Calculated properties

crystal	symmetry	method	remark	mixing energy relative to Ca<sub>2</sub>Al<sub>2</sub>O<sub>5</sub> and Sr<sub>2</sub>Al<sub>2</sub>O<sub>5</sub> in the Ima2 structure [meV atom⁻¹]
SrCaAl<sub>2</sub>O<sub>5</sub>	No. 8	r2SCAN+rVV10	doubtful: it includes the strain energy of another functional's geometry	14.78